Computed values

## H₄AlInCl₁₀ (P1)
r2SCAN+D3(BJ) results
remark: doubtful: it includes the strain energy of another functional's geometry
energy of mixing from H2AlCl5 and H2InCl5 in the P1 structure: -0.339 meV/atom